DFT results

Formula & Symmetry & System & Method & Remark & Result \\
\hline
CdYAsO & #129 & light: lamp, lifetime: 1, gap: HSE06, bands: semilocal, shift: 0.3 & a photovoltaic cell's simulation (drift-diffusion from r²SCAN and HSE06, with an input set by hand) & with an input set by hand & η$_{cell}$ under lamp irradiation 27.7 %; PV cell open circuit voltage under lamp irradiation 0.80 V; short-circuit photocurrent normalised to incident optical power from the lamp 449 mA/W; FF under lamp light 77 % \\
Cd$_{3}$BeTe$_{4}$ (cadmium beryllium telluride) & #31 & - & a photovoltaic cell's simulation (drift-diffusion, with HSE06's gap and AMSET on r²SCAN's bands) & - & η$_{cell}$ under lamp irradiation 28.4 %; FF under lamp light 77 %; short-circuit photocurrent normalised to incident optical power from the lamp 431 mA/W; PV cell open circuit voltage under lamp irradiation 0.86 V \\
LiCd$_{2}$InTe$_{4}$ (lithium cadmium indium telluride) & #82 & - & a photovoltaic cell's simulation (drift-diffusion, with HSE06's gap and AMSET on r²SCAN's bands) & - & η$_{cell}$ under lamp irradiation 23.5 %; FF under lamp light 75 %; short-circuit photocurrent normalised to incident optical power from the lamp 458 mA/W; PV cell open circuit voltage under lamp irradiation 0.68 V \\
InAl2As3 & Imm2 & light: lamp, lifetime: 1, gap: HSE06, bands: semilocal & a photovoltaic cell's simulation (drift-diffusion, with HSE06's gap and AMSET on r²SCAN's bands) & - & η$_{cell}$ under lamp irradiation 26.2 %; PV cell open circuit voltage under lamp irradiation 0.90 V; short-circuit photocurrent normalised to incident optical power from the lamp 369 mA/W; FF under lamp light 79 % \\